Relaxed structures from a DFT study of these cases:
- H2 adsorbed on a full inhibitor layer of butanethiol (bound by BuSH + OH* → C4H9S* + H2O; 3.8 per nm²) on a disordered RuO2 layer on Ru(0001), with 3.8 OH per nm² (a model of ruthenium's native oxide)
- the reaction C4H9S* + H2 → BuSH + H* at a full inhibitor layer of butanethiol (bound by BuSH + OH* → C4H9S* + H2O; 3.8 per nm²) on a disordered RuO2 layer on Ru(0001), with 3.8 OH per nm² (a model of ruthenium's native oxide)

They can include metastable forms and reference structures, such as a clean host or a free molecule. Learned potentials proposed many of the starting structures, and made any amorphous part.

A slab (C24H56O29Ru91S6, net moment 1.8 μB), relaxed in r2SCAN+rVV10 with the first 25 atoms held:
206
Lattice="13.485 0 0 -6.7425 11.6784 0 0 0 30" pbc="T T F"
Ru 1.348 0.779 6
Ru 4.045 0.779 6
Ru 6.742 0.779 6
Ru 9.439 0.779 6
Ru 12.136 0.779 6
Ru 0 3.114 6
Ru 2.697 3.114 6
Ru 5.394 3.114 6
Ru 8.091 3.114 6
Ru 10.788 3.114 6
Ru -1.349 5.45 6
Ru 1.348 5.45 6
Ru 4.045 5.45 6
Ru 6.742 5.45 6
Ru 9.439 5.45 6
Ru -2.697 7.786 6
Ru 0 7.786 6
Ru 2.697 7.786 6
Ru 5.394 7.786 6
Ru 8.091 7.786 6
Ru -4.046 10.121 6
Ru -1.349 10.121 6
Ru 1.348 10.121 6
Ru 4.045 10.121 6
Ru 6.742 10.121 6
Ru 5.391 1.56 8.031
Ru 1.344 3.902 8.03
Ru 6.743 3.875 8.045
Ru 9.424 3.874 8.024
Ru -2.675 6.228 8.013
Ru -0.015 6.244 8.034
Ru 8.078 6.245 8.028
Ru -4.046 8.549 8.037
Ru -1.343 8.571 8.045
Ru 1.355 8.567 8.034
Ru 6.743 8.563 8.023
Ru -5.372 10.918 8.041
Ru -2.706 10.888 8.039
Ru 0.005 1.541 8.061
Ru 8.093 1.54 8.083
Ru 10.778 1.53 8.087
Ru 2.679 1.565 8.073
Ru -1.36 3.894 8.051
Ru 4.044 3.898 8.059
Ru 2.724 6.237 8.055
Ru 5.394 6.225 8.055
Ru 4.069 8.593 8.081
Ru -0.01 10.899 8.069
Ru 2.713 10.888 8.1
Ru 5.389 10.913 8.062
Ru 9.427 5.432 9.997
Ru 1.341 5.521 10.043
Ru 6.827 10.229 10.048
Ru 6.671 0.759 10.136
Ru 4.046 0.862 10.125
Ru 8.123 3.045 10.128
Ru 5.373 3.088 10.108
Ru 10.743 3.092 10.069
Ru -0.026 3.177 10.063
Ru 6.765 5.395 10.078
Ru -2.694 7.73 10.075
Ru -0.013 7.791 10.113
Ru 2.764 7.792 10.116
Ru 8.159 7.778 10.131
Ru 1.243 10.023 10.142
Ru -3.991 10.054 10.108
Ru 1.313 0.83 10.181
Ru 12.175 0.838 10.185
Ru 9.412 0.856 10.243
Ru 2.603 3.152 10.151
Ru -1.298 5.449 10.175
Ru 4.084 5.467 10.159
Ru 5.411 7.706 10.161
Ru -1.318 10.118 10.163
Ru 4.245 10.071 10.287
O 2.584 10.739 11.399
O -0.668 4.225 11.724
O -2.743 9.826 11.844
O 8.824 2.138 11.888
O 9.443 5.09 11.879
O 4.037 1.316 12.011
O 6.748 5.103 12.021
O 1.219 5.96 12.044
O 6.54 0.557 12.09
O 12.056 1.181 12.141
O 2.202 3.399 12.102
O 5.59 7.505 12.101
O 2.961 7.938 12.085
O 1.332 1.002 12.228
O 8.41 7.624 12.166
Ru 6.817 8.964 12.218
O 5.08 10.008 12.219
Ru 4.09 3.27 12.33
O 4.098 5.296 12.348
Ru -3.899 11.497 12.348
Ru 6.529 11.401 12.416
Ru -0.264 7.374 12.63
Ru -3.02 7.947 12.62
Ru 1.662 9.323 12.647
Ru -2.214 5.409 12.667
Ru -0.85 10.417 12.807
Ru 7.062 2.27 12.889
O -5.376 10.236 12.899
O 10.867 3.582 13.225
Ru 0.821 4.413 13.179
Ru 8.156 5.803 13.158
Ru 2.656 6.414 13.363
O 5.412 2.915 13.547
Ru 5.682 6.095 13.457
O -1.424 8.591 13.538
O 8.051 3.934 13.826
O -0.604 5.745 13.75
O -3.441 6.418 13.794
O 1.229 7.79 13.819
O 0.69 10.409 13.812
Ru 11.824 2.027 14.02
Ru 9.41 2.501 14.001
O -0.036 2.982 14.012
O 10.308 0.819 14.11
H 5.823 4.562 14.311
S -2.507 11.367 14.261
O 7.253 6.78 14.479
H -3.709 9.317 14.731
H 4.493 10.431 14.742
S 13.132 0.185 14.765
S 4.292 7.409 14.788
S 2.344 4.645 14.885
H 5.507 5.106 14.86
S 7.544 1.383 14.954
H -2.098 4.974 15.34
C -3.142 10.036 15.335
C 5.276 10.619 15.475
H 5.88 9.712 15.559
H -2.27 9.518 15.74
H -0.041 6.519 15.79
H 4.834 2.118 15.853
H 6.937 3.522 15.858
H 8.881 5.021 15.946
H -4.812 11.235 15.916
S 10.672 2.767 15.975
H 2.76 11.524 16.044
H 1.531 7.168 16.135
C 6.91 2.502 16.242
C -2.532 4.549 16.241
C 1.4 5.046 16.407
C -4.039 10.639 16.405
H 0.643 4.256 16.462
H 4.085 5.697 16.477
H -3.639 6.345 16.534
C 0.798 6.437 16.484
H 5.607 6.595 16.549
C 4.521 6.697 16.466
H 2.889 9.89 16.625
C 5.523 2.078 16.7
C 9.678 5.269 16.654
H 8.272 8.849 16.662
C 4.691 11.062 16.824
C 3.171 10.923 16.857
H 11.69 0.428 17.022
H 5.554 1.031 17.027
H -1.777 4.593 17.034
H -3.453 11.328 17.024
H 7.638 2.427 17.059
H 2.107 4.881 17.227
H -0.737 8.554 17.226
C -4.694 9.581 17.294
H 2.911 2.481 17.449
H 4.95 3.991 17.489
H 2.942 7.779 17.468
C 3.999 7.544 17.609
H 4.53 8.499 17.624
H 5.15 10.488 17.637
H 7.097 5.08 17.74
H -2.992 8.269 17.654
C 4.992 2.951 17.831
H 0.885 8.904 17.801
C 0.352 6.806 17.895
H -5.465 10.074 17.896
C 0.002 8.286 17.985
C 9.229 4.971 18.078
H 9.211 3.887 18.243
H -0.51 6.196 18.19
H 7.827 6.624 18.158
C -3.707 8.874 18.215
H 1.478 11.308 18.158
C 2.569 11.353 18.185
C 3.61 2.505 18.289
H 9.599 0.703 18.423
C 7.853 5.552 18.371
H 1.149 6.571 18.612
H 3.646 1.498 18.713
H 5.691 2.939 18.675
H 9.967 5.374 18.782
H -3.133 9.6 18.798
H 3.627 5.895 18.943
H -4.214 8.21 18.918
C 4.184 6.841 18.95
H -0.402 8.554 18.963
H 2.909 10.716 19.008
H 3.202 3.17 19.054
H 5.237 6.571 19.079
H 7.56 5.403 19.412
H 2.67 7.984 20.001
C 3.721 7.705 20.115
H 4.301 8.63 20.165
H 3.831 7.189 21.069

A slab (C24H56O29Ru91S6, net moment 1.8 μB), relaxed in r2SCAN+rVV10 with the first 25 atoms held:
206
Lattice="13.485 0 0 -6.7425 11.6784 0 0 0 30" pbc="T T F"
Ru 1.348 0.779 6
Ru 4.045 0.779 6
Ru 6.742 0.779 6
Ru 9.439 0.779 6
Ru 12.136 0.779 6
Ru 0 3.114 6
Ru 2.697 3.114 6
Ru 5.394 3.114 6
Ru 8.091 3.114 6
Ru 10.788 3.114 6
Ru -1.349 5.45 6
Ru 1.348 5.45 6
Ru 4.045 5.45 6
Ru 6.742 5.45 6
Ru 9.439 5.45 6
Ru -2.697 7.786 6
Ru 0 7.786 6
Ru 2.697 7.786 6
Ru 5.394 7.786 6
Ru 8.091 7.786 6
Ru -4.046 10.121 6
Ru -1.349 10.121 6
Ru 1.348 10.121 6
Ru 4.045 10.121 6
Ru 6.742 10.121 6
Ru 5.391 1.56 8.031
Ru 1.344 3.902 8.029
Ru 6.743 3.875 8.044
Ru 9.424 3.874 8.023
Ru -2.675 6.229 8.012
Ru -0.015 6.244 8.033
Ru 8.078 6.245 8.028
Ru -4.045 8.549 8.037
Ru -1.343 8.571 8.046
Ru 1.355 8.567 8.035
Ru 6.743 8.563 8.023
Ru -5.371 10.918 8.041
Ru -2.705 10.888 8.038
Ru 0.005 1.54 8.061
Ru 8.093 1.54 8.083
Ru 10.778 1.53 8.087
Ru 2.679 1.565 8.072
Ru -1.362 3.894 8.051
Ru 4.044 3.898 8.059
Ru 2.724 6.237 8.055
Ru 5.394 6.226 8.055
Ru 4.069 8.593 8.083
Ru -0.009 10.898 8.069
Ru 2.712 10.887 8.1
Ru 5.388 10.913 8.064
Ru 9.428 5.431 9.995
Ru 1.34 5.522 10.043
Ru 6.829 10.226 10.048
Ru 6.672 0.759 10.135
Ru 4.046 0.862 10.123
Ru 8.122 3.046 10.127
Ru 5.374 3.088 10.107
Ru 10.742 3.091 10.07
Ru -0.027 3.177 10.061
Ru 2.601 3.151 10.148
Ru 6.764 5.395 10.077
Ru -2.694 7.731 10.076
Ru -0.015 7.79 10.114
Ru 2.764 7.791 10.118
Ru 8.158 7.78 10.131
Ru 1.242 10.022 10.145
Ru -3.988 10.054 10.109
Ru 1.313 0.83 10.182
Ru 12.174 0.839 10.185
Ru 9.411 0.855 10.244
Ru -1.299 5.448 10.172
Ru 4.084 5.468 10.159
Ru 5.411 7.707 10.163
Ru -1.317 10.119 10.163
Ru 4.243 10.073 10.287
O 2.58 10.735 11.403
O -0.671 4.228 11.723
O -2.746 9.827 11.846
O 8.82 2.14 11.887
O 9.44 5.095 11.877
O 4.037 1.319 12.007
O 6.746 5.11 12.02
O 1.214 5.963 12.044
O 6.541 0.558 12.089
O 12.058 1.182 12.141
O 2.195 3.399 12.096
O 5.587 7.509 12.105
O 2.958 7.935 12.091
O 1.333 1.004 12.231
O 8.41 7.626 12.167
Ru 6.818 8.966 12.218
O 5.082 10.012 12.214
Ru 4.084 3.273 12.325
O 4.095 5.297 12.346
Ru -3.897 11.499 12.35
Ru 6.533 11.403 12.415
Ru -0.267 7.379 12.637
Ru -3.022 7.95 12.622
Ru -2.216 5.413 12.665
Ru 1.662 9.319 12.655
Ru -0.849 10.417 12.807
Ru 7.06 2.273 12.885
O -5.374 10.236 12.901
O 10.863 3.579 13.208
Ru 0.817 4.411 13.174
Ru 8.154 5.807 13.157
Ru 2.652 6.407 13.366
O 5.411 2.923 13.536
Ru 5.681 6.095 13.458
O -1.429 8.595 13.546
O -0.608 5.745 13.749
O 8.048 3.941 13.824
O -3.444 6.42 13.794
O 1.227 7.787 13.829
O 0.692 10.413 13.814
Ru 11.819 2.026 14.016
Ru 9.403 2.508 13.996
O -0.041 2.978 14.012
O 10.297 0.826 14.1
H 5.81 4.554 14.302
S -2.489 11.392 14.252
O 7.251 6.783 14.479
H 4.466 10.407 14.637
S 13.098 0.164 14.766
S 4.285 7.391 14.8
H -3.685 9.354 14.787
S 2.363 4.613 14.863
H 5.526 5.104 14.862
S 7.534 1.396 14.955
H -2.082 4.976 15.325
C -3.128 10.099 15.369
C 5.208 10.593 15.413
H 5.81 9.686 15.521
H 4.829 2.249 15.85
H -0.048 6.401 15.819
H -2.259 9.603 15.806
H 6.968 3.544 15.868
H 8.902 5.062 15.938
H 2.624 11.312 15.855
H -4.781 11.355 15.872
S 10.667 2.78 15.969
C 6.915 2.521 16.244
C -2.518 4.558 16.229
H 1.505 7.096 16.157
C 1.44 4.967 16.406
C -4.039 10.751 16.399
H 0.704 4.156 16.461
H 4.108 5.659 16.478
C 0.799 6.337 16.505
H -3.595 6.371 16.521
C 4.524 6.668 16.473
H 2.828 9.723 16.535
C 9.705 5.298 16.644
H 5.612 6.588 16.555
C 5.514 2.13 16.692
H 8.197 9.016 16.662
C 3.039 10.782 16.714
C 4.547 11.021 16.729
H 11.465 0.407 16.907
H 5.504 1.065 16.954
H -1.759 4.594 17.018
H -3.452 11.44 17.018
H 7.644 2.419 17.054
H 2.164 4.811 17.213
H -0.897 8.316 17.284
C -4.756 9.74 17.292
H 2.922 7.705 17.49
H 5.089 4.017 17.64
C 3.986 7.5 17.622
H 4.491 8.469 17.634
H 5.017 10.501 17.573
H 7.12 5.146 17.738
H -3.136 8.349 17.721
H 0.711 8.805 17.795
C 5.023 2.95 17.884
C 0.355 6.674 17.924
H -5.521 10.277 17.863
H 1.274 11.159 17.921
H 3.959 2.738 18.031
C -0.111 8.12 18.017
C 2.361 11.252 17.992
C 9.251 5.011 18.069
H 7.877 6.687 18.119
H 9.336 0.626 18.185
H 9.215 3.928 18.238
H -0.448 5.997 18.239
C -3.822 9.012 18.252
C 7.886 5.62 18.356
H 1.183 6.504 18.623
H 9.996 5.404 18.772
H -3.216 9.725 18.818
H 2.691 10.677 18.863
H 3.667 5.844 18.963
C 4.2 6.803 18.963
H -4.374 8.404 18.97
H -0.501 8.365 19.007
H 6.839 2.915 19.091
H 5.261 6.561 19.084
C 5.778 2.674 19.179
H 7.594 5.498 19.401
H 5.7 1.619 19.453
H 5.378 3.266 20.005
H 2.667 7.91 20.025
C 3.726 7.661 20.128
H 4.281 8.602 20.168
H 3.86 7.153 21.084

A slab (C24H54O29Ru91S6, net moment 1.9 μB), relaxed in r2SCAN+rVV10 with the first 25 atoms held:
204
Lattice="13.485 0 0 -6.7425 11.6784 0 0 0 30" pbc="T T F"
Ru 1.348 0.779 6
Ru 4.045 0.779 6
Ru 6.742 0.779 6
Ru 9.439 0.779 6
Ru 12.136 0.779 6
Ru 0 3.114 6
Ru 2.697 3.114 6
Ru 5.394 3.114 6
Ru 8.091 3.114 6
Ru 10.788 3.114 6
Ru -1.349 5.45 6
Ru 1.348 5.45 6
Ru 4.045 5.45 6
Ru 6.742 5.45 6
Ru 9.439 5.45 6
Ru -2.697 7.786 6
Ru 0 7.786 6
Ru 2.697 7.786 6
Ru 5.394 7.786 6
Ru 8.091 7.786 6
Ru -4.046 10.121 6
Ru -1.349 10.121 6
Ru 1.348 10.121 6
Ru 4.045 10.121 6
Ru 6.742 10.121 6
Ru 5.388 1.558 8.034
Ru 1.344 3.901 8.03
Ru 6.741 3.87 8.038
Ru 9.421 3.873 8.023
Ru -2.673 6.23 8.01
Ru -0.015 6.245 8.033
Ru 5.392 6.23 8.048
Ru 8.083 6.252 8.024
Ru -4.047 8.55 8.04
Ru -1.342 8.572 8.046
Ru 1.355 8.568 8.036
Ru 6.745 8.561 8.024
Ru -5.371 10.92 8.042
Ru -2.706 10.89 8.042
Ru 0.006 1.541 8.061
Ru 8.092 1.538 8.083
Ru 10.777 1.529 8.088
Ru 2.683 1.563 8.078
Ru -1.361 3.894 8.052
Ru 4.043 3.899 8.058
Ru 2.723 6.239 8.054
Ru 4.07 8.593 8.082
Ru -0.01 10.899 8.072
Ru 2.712 10.887 8.099
Ru 5.388 10.913 8.064
Ru 6.771 5.402 10.05
Ru 9.435 5.435 9.987
Ru 1.34 5.522 10.04
Ru 6.828 10.214 10.044
Ru 6.667 0.763 10.143
Ru 8.116 3.04 10.128
Ru 5.374 3.092 10.108
Ru 10.74 3.091 10.07
Ru -0.025 3.175 10.064
Ru 2.604 3.159 10.145
Ru 4.088 5.473 10.149
Ru -2.694 7.73 10.076
Ru -0.014 7.792 10.115
Ru 2.762 7.792 10.118
Ru 8.159 7.782 10.143
Ru 1.242 10.024 10.146
Ru -3.987 10.056 10.111
Ru 1.313 0.829 10.182
Ru 12.172 0.839 10.181
Ru 4.045 0.87 10.153
Ru 9.408 0.855 10.247
Ru -1.3 5.451 10.176
Ru 5.411 7.708 10.163
Ru -1.317 10.117 10.168
Ru 4.244 10.071 10.287
O 2.582 10.733 11.405
O -0.668 4.229 11.721
O -2.751 9.814 11.838
O 8.807 2.136 11.883
O 9.473 5.114 11.867
O 4.041 1.358 12.045
O 6.796 5.118 11.985
O 1.208 5.961 12.037
O 6.514 0.599 12.101
O 12.065 1.175 12.137
O 2.226 3.407 12.099
O 5.54 7.509 12.132
O 2.951 7.929 12.092
O 1.336 1.001 12.226
O 8.408 7.616 12.203
Ru 6.819 8.955 12.228
O 5.086 10.008 12.212
Ru 4.117 3.302 12.344
O 4.127 5.325 12.341
Ru 6.538 11.396 12.409
Ru -3.882 11.508 12.35
Ru -0.268 7.374 12.634
Ru -3.01 7.939 12.629
Ru -2.196 5.404 12.677
Ru 1.655 9.312 12.652
Ru -0.85 10.443 12.808
Ru 7.034 2.336 12.893
O -5.364 10.243 12.884
O 10.869 3.557 13.186
Ru 0.828 4.41 13.172
Ru 8.19 5.785 13.156
Ru 5.761 6.085 13.375
Ru 2.647 6.394 13.36
O -1.419 8.603 13.537
O 5.459 3.155 13.592
O 8.075 3.929 13.808
O -0.593 5.737 13.76
O -3.428 6.407 13.813
O 1.225 7.78 13.827
O 0.691 10.422 13.807
Ru 11.825 2.014 14.01
Ru 9.411 2.49 13.99
O -0.031 2.967 14.003
O 10.299 0.81 14.109
S -2.498 11.383 14.259
O 7.201 6.568 14.575
H 4.471 10.376 14.608
H -3.675 9.325 14.742
S 13.097 0.143 14.762
S 4.337 7.29 14.786
S 7.509 1.427 14.947
S 2.353 4.615 14.865
H -2.105 4.973 15.322
C -3.127 10.06 15.345
C 5.207 10.559 15.39
H 5.813 9.654 15.494
H 6.838 3.572 15.798
H -0.029 6.461 15.824
H -2.253 9.561 15.768
H 2.612 11.199 15.81
H 4.796 2.152 15.908
H -4.815 11.253 15.886
S 10.677 2.763 15.961
H 8.881 5.002 15.996
C 6.876 2.565 16.22
C -2.519 4.541 16.229
H 1.54 7.119 16.172
C 1.43 4.99 16.403
H 4.151 5.507 16.409
C 4.602 6.499 16.418
C -4.045 10.667 16.393
H 0.681 4.192 16.458
C 0.816 6.372 16.51
H 5.687 6.375 16.471
H -3.627 6.332 16.55
H 8.263 8.878 16.646
H 2.839 9.642 16.564
C 5.521 2.092 16.725
C 9.699 5.256 16.677
C 3.033 10.712 16.693
C 4.538 10.973 16.705
H 11.439 0.362 16.883
H 5.586 1.034 17.009
H 7.627 2.544 17.018
H -1.746 4.58 17.004
H -3.474 11.365 17.015
H 2.151 4.82 17.21
H -0.747 8.443 17.32
C -4.709 9.613 17.28
H 3.053 7.596 17.448
H 5.013 10.459 17.549
H 2.934 2.458 17.566
H 4.981 3.964 17.626
C 4.109 7.346 17.578
H 4.652 8.296 17.581
H -3.011 8.303 17.657
C 5.026 2.909 17.912
H 7.156 5.014 17.851
C 0.379 6.7 17.934
H 0.876 8.803 17.886
H -5.486 10.108 17.872
H 1.262 11.122 17.882
C 2.347 11.235 17.946
H 9.307 0.62 18.084
C 9.299 4.957 18.116
C 0.004 8.17 18.064
H -0.466 6.065 18.225
H 7.864 6.58 18.218
C -3.73 8.909 18.212
H 9.308 3.874 18.287
C 3.656 2.444 18.388
C 7.922 5.513 18.447
H 1.19 6.463 18.635
H 5.749 2.849 18.734
H 3.7 1.42 18.767
H 10.051 5.378 18.794
H -3.161 9.638 18.797
H 2.686 10.709 18.844
H 3.716 5.723 18.938
C 4.292 6.655 18.926
H -4.242 8.248 18.912
H 5.341 6.368 19.052
H -0.394 8.408 19.052
H 3.269 3.076 19.19
H 7.668 5.376 19.501
H 2.805 7.836 19.974
C 3.855 7.55 20.078
H 4.444 8.47 20.1
H 3.974 7.053 21.042

A slab (C20H46O29Ru91S5, net moment 2.1 μB), relaxed in r2SCAN+rVV10 with the first 25 atoms held:
191
Lattice="13.485 0 0 -6.7425 11.6784 0 0 0 30" pbc="T T F"
Ru 1.348 0.779 6
Ru 4.045 0.779 6
Ru 6.742 0.779 6
Ru 9.439 0.779 6
Ru 12.136 0.779 6
Ru 0 3.114 6
Ru 2.697 3.114 6
Ru 5.394 3.114 6
Ru 8.091 3.114 6
Ru 10.788 3.114 6
Ru -1.349 5.45 6
Ru 1.348 5.45 6
Ru 4.045 5.45 6
Ru 6.742 5.45 6
Ru 9.439 5.45 6
Ru -2.697 7.786 6
Ru 0 7.786 6
Ru 2.697 7.786 6
Ru 5.394 7.786 6
Ru 8.091 7.786 6
Ru -4.046 10.121 6
Ru -1.349 10.121 6
Ru 1.348 10.121 6
Ru 4.045 10.121 6
Ru 6.742 10.121 6
Ru 5.387 1.558 8.044
Ru 1.345 3.892 8.022
Ru 6.736 3.869 8.028
Ru 9.419 3.876 8.026
Ru -2.675 6.23 8.012
Ru -0.021 6.246 8.025
Ru 2.724 6.237 8.037
Ru 5.39 6.242 8.042
Ru 8.091 6.255 8.017
Ru -4.047 8.554 8.038
Ru -1.343 8.573 8.046
Ru 1.352 8.572 8.032
Ru 6.739 8.557 8.03
Ru -5.374 10.923 8.048
Ru -2.704 10.894 8.044
Ru 0.004 1.543 8.073
Ru 8.092 1.534 8.086
Ru 10.777 1.53 8.09
Ru 2.679 1.559 8.081
Ru -1.355 3.894 8.051
Ru 4.043 3.897 8.064
Ru 4.085 8.591 8.086
Ru -0.011 10.899 8.073
Ru 2.712 10.891 8.096
Ru 5.389 10.915 8.067
Ru 6.777 5.404 10.018
Ru 9.445 5.436 9.996
Ru 1.341 5.517 10.008
Ru 8.103 3.036 10.13
Ru 5.393 3.09 10.119
Ru 10.74 3.09 10.069
Ru -0.009 3.172 10.079
Ru 2.616 3.161 10.146
Ru 4.088 5.47 10.128
Ru -2.701 7.734 10.075
Ru -0.013 7.791 10.107
Ru 2.757 7.795 10.086
Ru 8.162 7.779 10.139
Ru 1.244 10.029 10.142
Ru -3.985 10.063 10.106
Ru 6.826 10.21 10.051
Ru 1.301 0.834 10.206
Ru 6.667 0.763 10.15
Ru 12.167 0.834 10.201
Ru 4.037 0.866 10.162
Ru -1.317 5.478 10.171
Ru 5.408 7.692 10.228
Ru -1.319 10.113 10.174
Ru 9.409 0.865 10.259
Ru 4.24 10.068 10.279
O 2.581 10.746 11.401
O -0.804 4.219 11.688
O -2.745 9.837 11.828
O 8.778 2.196 11.909
O 6.885 5.069 11.933
O 9.54 5.088 11.886
O 1.167 5.989 11.955
O 6.5 0.669 12.106
O 4.026 1.339 12.072
O 2.259 3.375 12.113
O 2.947 7.958 12.055
O 12.037 1.162 12.168
O 5.583 7.434 12.241
O 8.416 7.612 12.195
Ru 6.806 8.916 12.229
O 5.06 9.965 12.19
O 1.287 1.006 12.29
O 4.076 5.292 12.263
Ru -3.921 11.492 12.344
Ru 4.153 3.251 12.396
Ru 6.494 11.361 12.411
Ru -0.292 7.388 12.631
Ru -3.004 7.96 12.63
Ru -2.175 5.418 12.724
Ru 1.645 9.328 12.651
Ru -0.85 10.5 12.815
Ru 6.981 2.485 12.882
O -5.396 10.224 12.879
Ru 0.856 4.438 13.082
Ru 8.214 5.786 13.147
Ru 2.63 6.404 13.221
Ru 5.747 5.814 13.354
O 10.944 3.663 13.531
O -1.415 8.637 13.528
H 0.756 2.088 13.575
O 5.518 3.602 13.655
O 8.091 3.954 13.831
O -0.526 5.721 13.769
O -3.434 6.447 13.823
O 1.25 7.764 13.805
O 0.678 10.43 13.813
O 0.22 2.766 14.047
Ru 11.755 1.916 14.1
Ru 9.421 2.52 14.054
O 10.215 0.801 14.185
H 4.247 10.287 14.349
S -2.535 11.402 14.259
O 7.151 6.505 14.516
H -3.619 9.301 14.755
S 6.172 11.615 14.775
S 7.434 1.474 14.884
S 4.212 6.672 14.909
H 5.508 9.392 15.205
C 4.945 10.332 15.186
C -3.077 10.048 15.348
H 3.544 4.447 15.579
H -1.956 4.807 15.55
H 2.273 10.408 15.629
H -2.166 9.574 15.719
H 6.753 3.556 15.885
H 8.994 5.034 15.925
H -4.838 11.065 16.02
S 10.628 2.643 16.078
C 3.697 5.391 16.111
H 1.681 6.138 16.087
H 4.76 2.119 16.202
C 6.873 2.535 16.253
H 2.895 8.897 16.259
C -2.494 4.401 16.405
C 2.82 9.969 16.468
C -3.969 10.569 16.461
C 4.216 10.587 16.501
H -3.49 6.266 16.644
C 9.734 5.205 16.713
H 4.115 11.662 16.669
H 4.533 5.264 16.803
C 2.437 5.853 16.829
H -4.924 8.667 16.78
C 5.608 1.968 16.879
H 5.719 0.882 16.993
H 7.698 2.516 16.971
H -3.428 11.325 17.041
H 1.549 3.925 17.154
H -1.815 4.38 17.263
H 4.799 10.19 17.34
H 2.663 6.76 17.402
C -4.429 9.438 17.382
H 7.081 5.356 17.469
H -2.543 8.351 17.56
H 1.035 9.777 17.684
C 1.858 4.79 17.752
C 2.04 10.201 17.753
H -0.087 5.733 17.867
H 1.939 11.271 17.957
H 5.147 3.654 18.143
C 9.113 4.918 18.074
H -5.19 9.834 18.062
C 5.313 2.577 18.246
H 8.964 3.839 18.194
H 7.919 6.726 18.175
C -3.296 8.821 18.196
H 3.22 2.006 18.281
C 7.786 5.645 18.253
H 2.631 4.434 18.442
C 0.672 5.329 18.542
H 2.536 9.746 18.615
H -2.79 9.584 18.795
C 4.108 1.925 18.912
H 6.195 2.467 18.887
H 9.814 5.213 18.864
H -3.667 8.055 18.879
H 4.292 0.863 19.089
H 0.208 4.553 19.153
H 7.33 5.427 19.221
H 0.981 6.14 19.206
H 3.879 2.389 19.873
